Simulation summary

* bare Mo(110), surface Mo atom (bonded to 10 Mo, and to C of the adsorbate; 0.1 Å above the adsorbate-free surface's top heavy atom) beside the adsorbed product of the step OMe* → H2C=O* + H* (earlier: OMe is adsorbed alone), coverage 0.89 per nm²: PBEsol ΔSCF on r2SCAN+rVV10 geometries (remark: the product may have lower forms) core-level Mo 3d5/2 binding energy (from the Fermi level, calibrated to one measured line) 227.77 eV, core-level Mo 3d5/2 binding-energy shift (relative to the substrate's own line) -0.13 eV